Task: estimate the PBEsol on HSE06 geometries result for a Sc atom occupying a Hf lattice site in hafnia (HfO2) (space group Pca2_1) (charge 0, spin 1/2, about C1 symmetry, nucleus: Hf with 7 O at 2.03 to 2.25 Å, 2.25 Å from the atom with the most spin) (remark: a lower, rearranged state exists; the electron may be partly the host's own).
Answer: net spin on the atom (in its Voronoi cell) -0.009 electrons

Task: estimate the DD-PBE0 on HSE06 geometries result for C on Al's site next to La on Al's site in alpha-Al2O3 (space group R-3c) (charge +2, spin 1/2, about C1 symmetry, nucleus: La with 11 O at 2.14 to 3.05 Å, part of the defect, 2.14 Å from the atom with the most spin).
Answer: net spin on the atom (in its Voronoi cell) 0.042 electrons

Task: estimate the PBEsol on HSE06 geometries result for a Ti atom occupying a Si lattice site neighboring a F interstitial in 4H-silicon carbide (space group P6_3mc) (4H polytype, charge 0, spin 1/2, on the quasi-cubic site of Si, about Cs symmetry, nucleus: Si with 4 C at 1.81 to 1.96 Å and 1 Ti at 2.58 Å, 2.58 Å from the atom with the most spin) (remark: this charge is never the stable one).
Answer: net spin on the atom (in its Voronoi cell) 0.048 electrons

Task: estimate the r²SCAN on HSE06 geometries result for a Si atom occupying a Hf lattice site neighboring a Ta atom occupying a Hf lattice site in HZO (HfZrO4) (space group Pc) (polar orthorhombic phase, Hf and Zr in alternate (001) planes, charge 0, spin 1/2, about C1 symmetry, nucleus: Ta with 7 O at 1.95 to 2.39 Å, part of the defect and with the most spin) (remark: this charge is never the stable one).
Answer: net spin on the atom (in its Voronoi cell) 0.623 electrons

Q: What does r²SCAN on HSE06 geometries give for a Hf atom occupying a La lattice site neighboring a La vacancy in hexagonal lanthana (space group P-3m1) (charge -3, spin 1/2, about C1 symmetry, nucleus: La with 7 O at 2.32 to 2.90 Å, 3.75 Å from the atom with the most spin) (remark: not fully relaxed; probably depends on the cell's size)?
A: The net spin on the atom (in its Voronoi cell) is 0.102 electrons.